Simulation summary

compound; space group; system; functional; remark; complex binding energy (Si vacancy and Co vacancy, positive means attraction) [eV]
CoSi; P213; V_Co–V_Si complex; DFT (r2SCAN); "not checked against measurements; uses lower magnetic states in which it wasn't relaxed"; 0.07